Calculated properties

r²SCAN run on Mg2CaSb2 in #164 finished: crystallographic density D_x = 3.87 g/cc, E_hull (compound itself excluded from the hull) = -98 meV per atom, atomization energy per atom = 3.01 eV atom⁻¹; vs experiment: density 3.95 g/cm³ (Al2CaSi2 type, direct density measurement)
r²SCAN run on Mg3MnO4 in Pm-3m finished: formation energy from the elements = -2.67 eV atom⁻¹
the Bethe-Salpeter equation (on r²SCAN's bands) run on AgLuF4 in #174 finished: BSE-calculated electron–hole binding energy of the lowest-lying spin-singlet exciton = 1.372 eV, E(first non-dark singlet) − E(S_1) = 343 meV, singlet–triplet exchange splitting of the lowest exciton = 392.8 meV
r²SCAN+U run on VAgTl2Cl6 in #12 finished: crystallographic density D_x = 4.63 g/cc, E_hull (compound itself excluded from the hull) = -7 meV per atom
r²SCAN run on KGdF4 in P-6 finished: crystallographic density D_x = 5.38 g/cc, E_hull (compound itself excluded from the hull) = 19 meV per atom, atomization energy per atom = 5.35 eV atom⁻¹
r²SCAN run on GdAgSn in P63mc finished: V/N = 24.2 Å³ per atom
r²SCAN run on Ni5MgP3 in #63 finished: crystallographic density D_x = 5.98 g/cc, atomization energy per atom = 4.43 eV atom⁻¹, DOS at E_F = 0.41 per eV per atom
r²SCAN run on PtFe4 in #87 finished: V/N = 12.6 Å³ per atom